Computed values

| Formula | System | Functional | Remark | Nearest Si neighbour distance from the Cu solute [Å] | Nearest W neighbour distance from the Cu solute [Å] | Bader partial charge of the Cu impurity atom [e] | Voronoi cell volume of the Cu solute [Å³] |
|---|---|---|---|---|---|---|---|
| Cu substituting for Si at the coincidence interface of tetragonal WSi2(110) with N-terminated TiN(111) | most stable site, one solute atom per 0.71 nm², matched at 4:9 surface cells, rotated by 0.2°, TiN strained by 1.2% and 0.4% | r²SCAN | an idealized interface, with no sites tried inside the TiN | 2.41 | 2.69 | 0.01 | 16.2 |